Calculated properties

r2SCAN gives Ca3PbCu4As4F4 (I4mm) (remark: doubtful: the cell and its end members may not have kept one structure) an energy of mixing from CaCuAsF and PbCuAsF in the P4/nmm structure of -5.916 meV/atom.

MACE-MPA-0 (machine-learned potential) predicts that a sheet of Ag2RhBr6 (P-31m) (1 layer) (remark: doubtful: it includes the strain energy of another functional's geometry) has a formation energy of -0.52 eV per atom.

rVV10 predicts that 1T-VS2 (P-3m1) has a lattice constant a of 3.243 Å, a lattice constant c of 5.816 Å, a density of 3.607 g/cm³, a mean distance to the nearest neighbour of 2.374 Å and a mean distance from S to its 3 nearest neighbours of 2.374 Å. As measured, it has a = 3.29, c = 5.66 Å (octahedral, metal-rich sample).

PBEsol predicts that a (100) slab of Nb-Sn compound Nb$_5$Sn (Cmmm, #65) (9.2-Å-thick slab) has a surface energy of 2.17 J/m².

vdW-DF3-opt2 predicts that a (001) slab of barium iridium silicide (BaIr$_4$Si$_4$) (I4/m, #87) (8.2-Å-thick slab) has a density of states within about 0.2 eV of the Fermi level of 0.501 states/eV per atom.

HSE06 predicts that a thin (110)-oriented layer of W-Ir-Al compound WIr$_2$Al (~10 Å thick, outermost Al replaced by Cu) (remark: doubtful) has a work function of 4.96 eV.

PBEsol predicts that the (110) surface of BaSn2Te3 (Pmc21) (8.2 Å film) has an electron affinity of 3.39 eV.

HSE06 gives the Y-Zn-Ga compound YZn$_2$Ga$_2$ (I4/mmm, #139) a shear modulus (Hill average) of 42.42 GPa, a Young's modulus (Hill average) of 108.2 GPa, an elastic constant C11 of 124.0 GPa, an elastic constant C12 of 50.16 GPa, an elastic constant C13 of 60.22 GPa and an elastic constant C33 of 133.2 GPa.

PBEsol gives a (001) slab of KNO$_2$ (P2$_1$/c, #14) (16.8-Å-thick slab) a surface energy of 0.10 J/m².

r2SCAN predicts that a (100) slab of Ca-Al compound CaAl$_4$ (I4/mmm, #139) (8.6-Å-thick slab) has a mean distance to the nearest neighbour of 2.753 Å, a distance between the film's outermost nuclei of 6.890 Å and a shortest distance between two atoms of 2.571 Å.

AM05 gives Hf4Nb2Al3C3 (C2/c) a density of states within about 0.4 eV of the Fermi level of 0.353 states/eV per atom.

HSE06 gives a (110) slab of Y-Sc-Ru-Ag compound YScRuAg (P4mm, #99) (9.3-Å-thick slab) (remark: doubtful: it includes the strain energy of another functional's geometry) a surface energy of 1.41 J/m².

r2SCAN predicts that a Ge$_{Au}$ center in rubidium silver gold hydride (Rb$_2$AgAuH$_6$) (I4/mmm, #139) (substitution level 1/4) has a calculated widest gap near the Fermi level of 0.253 eV and a calculated gap between filled and empty levels of 0.000 eV.

LDA predicts that the Ti-Mo compound TiMo$_6$ (Fmmm, #69) has a density of states within about 0.2 eV of the Fermi level of 0.709 states/eV per atom.

r2SCAN predicts that rubidium thallium iodide (RbTlI$_2$) (R$\bar{3}$m, #166) has a bulk modulus of 14 GPa.

RS-DDH predicts that the K-Au-Bi compound K$_2$AuBi (Cmcm, #63) has a calculated widest gap near the Fermi level of 1.573 eV and a calculated gap between filled and empty levels of 1.573 eV.